Computed values

Q: What does HSE06 on r2SCAN+rVV10 geometries give for perovskite BaTiO3 with 2 Sr for Ba and 2 Zr for Ti in 8 formula units (one quasi-random cell, stress-free) (remark: not checked against measurements)?
A: The energy relative to 0.75 perovskite BaTiO3 + 0.25 perovskite SrZrO3 is -6.6 meV per formula unit.

Q: What does PW6B95-D3(BJ)//ωB97X-D3(BJ) give for the gas-phase oxidative addition RhCp + HF → RhHCpF (remark: the same calculation in ωB97M-V missed its lab check on transition metals' reaction enthalpies)?
A: The reaction enthalpy at 298 K is -99.4 kJ/mol.

Task: estimate the PBEsol on HSE06 geometries result for an O vacancy (charge +2; 3.6 Å into the amorphous Al2O3 from the interface at the Ga face (0001) of Al0.25Ga0.75N; nearest its centre are Al at 2.1 Å, O at 2.2 Å and Al at 2.2 Å) in a stack of Al<sub>2</sub>O<sub>3</sub>/Al<sub>0.25</sub>Ga<sub>0.75</sub>N(0001) (remark: atoms' shifts narrowly missed their lab check; one small model of the interface; the glass has partly ordered; includes a wider rearrangement of the stack).
Answer: initial-state Al 2p binding-energy shift caused by the defect (one atom 2.1 Å from the defect's centre) 0.53 eV, initial-state O 1s binding-energy shift caused by the defect (one atom 2.2 Å from the defect's centre) 1.17 eV, initial-state Al 2p binding-energy shift caused by the defect (one atom 2.2 Å from the defect's centre) 1.24 eV, initial-state O 1s binding-energy shift caused by the defect (one atom 2.3 Å from the defect's centre) 0.73 eV, initial-state O 1s binding-energy shift caused by the defect (one atom 2.4 Å from the defect's centre) 1.23 eV and initial-state O 1s binding-energy shift caused by the defect (one atom 2.5 Å from the defect's centre) 0.59 eV

Task: estimate the DFT-r2SCAN result for Al<sub>3</sub>Ir (space group P6<sub>3</sub>/mmc, hexagonal) (Na<sub>3</sub>As structure, sheared on the (01-10) plane in the [2-1-10] direction, all other stresses zero) (remark: this method missed its lab check).
Answer: ratio of the ideal strength to the shear modulus 0.300

Task: estimate the r2SCAN with a full core hole result for an O atom (neighbours Zn at 2.00 Å (which has 4 O), In at 2.10 Å (6 O), In at 2.22 Å (6 O), In at 2.22 Å (6 O)) in a-InGaZnO<sub>4</sub> (cooling rate 270 K/ps) (quenched structure 6, no defects, broadening of 1 eV, energy axis shifted so the ZnO peak matches experiment) (remark: such values missed their lab check; a learned potential made the glass).
Answer: onset of the O K-edge absorption (where the cross-section reaches 0.25 Mb) 532.02 eV, centroid of the O K-edge absorption (over 528 to 548 eV) 538.31 eV, peak energy of the O K-edge absorption (1st of 2 peaks) 533.9 eV and peak energy of the O K-edge absorption (2nd of 2 peaks) 538.0 eV

Task: estimate the transition-state theory on RPBE//r2SCAN+rVV10 result for the etch step (*Ge)GeF3 + HF(g) + H2O(g) → *GeH + GeF4(g) + H2O(g) (HF breaking the last Ge-Ge back bond, with H2O as the proton's relay; once the site has reacted with 2 HF) on H-terminated Ge(111) (one H per surface Ge atom) (simulation cell of 1.25 nm²) (remark: r2SCAN+rVV10 missed its lab check on barriers; a barrierless path may exist; a lower path may exist; other bonds change too).
Answer: log10 of the rate constant of crossing the barrier in s⁻¹ (from the adsorbed state, 25 °C) -25.0 and log10 of the rate constant of crossing the barrier in s⁻¹ (from the adsorbed state, 250 °C) -9.3

Q: What does RPBE//rev-vdW-DF2 give for the reaction Ru(chd)(CO)3(g) + 1/2 O2(g) → Ru(s) + C6H6(g) + 3 CO(g) + H2O(g) (chd: 1,3-cyclohexadiene) (remark: this method missed its lab check, putting depositions too far uphill)?
A: The electronic reaction energy is -0.20 eV, the reaction free energy with each gas at 1 bar (200 °C) is -2.81 eV, the reaction free energy with each gas at 1 bar (300 °C) is -3.31 eV and the reaction free energy with each gas at 1 bar (400 °C) is -3.80 eV.

Q: What does B2GP-PLYP-D3(BJ)//ωB97X-D3(BJ) give for gaseous AgCl (name: silver monochloride) (remark: this method's mean absolute error is over its lab check's limit)?
A: The adiabatic electron affinity is 1.53 eV.

Q: What does RPBE//r2SCAN+rVV10 give for the ligand transfer F* + Si(CH3)3(NMe2) → NMe2* + SiF(CH3)3, which hands NMe2 to a top Hf atom (originally bonded to 5 F and 3 O) on fluorinated monoclinic HfO2(-111), with 18.3 F per nm² (1.31 nm² cell) (remark: r2SCAN+rVV10 missed its lab check on barriers; a lower path may exist; the starting site has a lower form; the surface is metastable, as it has a lower form)?
A: The activation barrier (from the adsorbed state) is 1.28 eV, the transition-state energy (relative to the separated reactants) is 1.83 eV, the reverse barrier (from the adsorbed products) is 1.53 eV and the overall barrier (largest rise from any state to a later one, desorption included) is 1.83 eV.

Q: What does r2SCAN on r2SCAN+rVV10 geometries give for 2H-MoS<sub>2</sub> (space group P63/mmc) with Tc replacing 4.17% of the Mo atoms (7.7×10²⁰ cm⁻³) (bulk van der Waals crystal, ordered neutral dopants, lattice fixed at undoped-host r2SCAN+rVV10 values, mm2 (C2v) site, without spin-orbit coupling) (remark: not checked against measurements; another form is close in energy, and other methods may prefer it)?
A: The calculated mean energy of the majority-spin Tc d level in the gap (above the valence band edge) is 0.66 eV, the calculated bottom of the majority-spin Tc d level in the gap (above the valence band edge) is 0.48 eV, the calculated top of the majority-spin Tc d level in the gap (above the valence band edge) is 0.73 eV, the filling of the majority-spin Tc d level in the gap is 99 % and the share on Tc of the majority-spin Tc d level in the gap is 30 %.

Task: estimate the r2SCAN ΔSCF on r2SCAN+rVV10 geometries result for a C atom (in C4H13N2O3Si; bonded to 2 H, N and O) of the adsorbed product of the step O-SiH(NMe2)2* + O3 → O-SiH(NMe2)(NMeCH2-OOOH)* (earlier: SiH(NMe2)3 binds at O-H and loses NMe2 as HNMe2) on silanol-terminated SiO<sub>2</sub> (α-cristobalite, (101) face) with 4.9 single ≡Si–OH sites per nm² (0.61 nm⁻² coverage) (remark: its lab check passed, but had no case like this; the product may have lower forms).
Answer: core-level C 1s binding energy (from the vacuum level of the adsorbate-free surface, calibrated to one measured line) 292.95 eV

Task: estimate the DFT-r2SCAN result for a Ga atom (bonded to 4 O; 3.46 Å from the defect) at an O vacancy (charge 0; the missing O was bonded to 2 Ga and 1 Zn; nearest metals Ga at 1.6 Å, Zn at 1.7 Å, Ga at 2.8 Å, Zn at 3.0 Å and Ga at 3.2 Å) in amorphous Ga-Zn-O with Ga:Zn = 1:1 (remark: not checked against measurements; a learned potential made the glass; with the core hole its sign may differ).
Answer: initial-state Ga 1s binding-energy shift (relative to its element's mean in the defect-free film) 0.12 eV and initial-state Ga 1s binding-energy shift (relative to the same atom without the defect) -0.11 eV